Task: estimate the RPBE on r2SCAN+rVV10 geometries result for a shorted MFM stack of RuAl(110)/o-Hf₀.₅Zr₀.₅O₂(001) (Pca21)/RuAl(110) (8 cation planes, ordered alloy, strained CsCl-type RuAl (film lattice), abrupt monodomain, P vs cubic fluorite, +1/2 H per outermost cation at the top interface, P away from the top interface) (remark: not checked against measurements; includes any change in the interface's reconstruction).
Answer: hydrogenation energy of the interface relative to the stoichiometric one, referenced to H₂ at 0 K, uncorrected -0.37 eV per H added

Q: What does PBEsol on r2SCAN+rVV10 geometries give for the Pt(111)/Pca2_1-Hf₀.₅Zr₀.₅O₂(111)/Pt(111) junction in short circuit (6 cation planes thick, ordered alloy, fcc Pt strained to fit the film, abrupt single-domain model, polarization counted from cubic fluorite, with 1/2 H added for each outermost cation at its top interface, polarized toward the top interface) (remark: not checked against measurements; an electrode reconstructed; an electrode reconstructed in the reference capacitor; includes any change in the interface's reconstruction)?
A: The hydrogenation energy of the interface relative to the stoichiometric one, referenced to H₂ at 0 K, uncorrected is -0.25 eV per H added.

Q: What does PBEsol with a finer k-mesh on r2SCAN+rVV10 geometries give for a shorted capacitor of wurtzite AlN (0001) between Ru(0001) electrodes (8 cation planes thick, hcp Ru strained to fit the film, abrupt single-domain model, with 1/3 H added for each outermost cation at its top interface, polarized toward the top interface) (remark: not checked against measurements; includes any change in the interface's reconstruction)?
A: The hydrogenation energy of the interface relative to the stoichiometric one, referenced to H₂ at 0 K, uncorrected is -0.41 eV per H added.